[r2SCAN meta-GGA] zinc-blende MgSe in F-43m: volume = 26.2 A^3/atom
[DFT (PBEsol)] SnCd3Se4 in Pmmm: volume = 23.2 A^3/atom
[PET-OMat-S (machine-learned potential)] As₂BaCu₂ in P4/nmm, No. 129: volume = 20.3 A^3/atom
[r²SCAN+D3(BJ)] Re₂S₄Se₂Ti in P3m1, No. 156, under 2 GPa pressure: volume = 19.2 A^3/atom